Formula	Case	Functional	Remark	Result
α-quartz SiO2(0001) with 9.7 geminal silanols per nm²	C atom (in a molecule with no bond to the surface; bonded to 3 H and C; one of 2 alike) of intact adsorbed iPrOH, coverage 0.70 per nm²	r2SCAN on r2SCAN+rVV10 geometries	-	Bader effective charge of carbon in the ground state 0.05 e; final-state Bader charge of C, including the core-hole charge -1.09 e; Bader electron gain ΔN of the adsorbate in response to core ionization (overestimates the transferred charge) 0.06
hydroxylated monoclinic HfO2(-111), with 2.3 terminal OH and 2.3 bridging OH per nm²	band of the O-H stretch of OH bonded to Hf (one mode per cell) at the reacting site before the step OH* + MeSO3H → O3SMe* + H2O, 1.3 nm² cell	DFT (PBEsol)	not checked against measurements; rough, from few k-points	per-cell infrared absorption intensity summed over x and y in the surface plane 9.7 km/mol